compound & system & functional & remark & stable charge state at the VBM of amorphous ZrO2 [e] & q at E_F = E_CBM of amorphous ZrO2 [e] \\
\hline
an O vacancy near the interface of amorphous ZrO2 on amorphous Al2O3 & 0.6 Å into the amorphous ZrO2 from interface 2, at a site bonded to 1 Al + 3 Zr & TASK & one site in one model; shallow levels aren't counted; a nearby site is lower; a lower state of another sort isn't counted; a lower structure may be missing & 2 & 0.00 \\
near-interface oxygen vacancy in a-ZrO2/a-SiO2 & 3.1 Å into the amorphous SiO2 from interface 1, at a site bonded to 2 Si & r2SCAN meta-GGA & one site in one model; shallow levels aren't counted & 2 & 0.00 \\